Computed values

| compound | system | functional | remark | energy difference from the polar Pca2_1 phase, E − E(Pca2_1) [meV per formula unit] |
|---|---|---|---|---|
| Si-doped antipolar orthorhombic ZrO2 (Pbca, 6.25% cation substitution, dopants filling neighboring cation planes one after another, planes normal to the polar-phase b axis) | Zr30Si2O64 supercell, cell shape and volume relaxed to zero stress | r²SCAN | not checked against measurements | 17.4 |